DFT (LDA) gives SrSbO3 (C2/m) a Θ_D (elastic) of 380.2 K.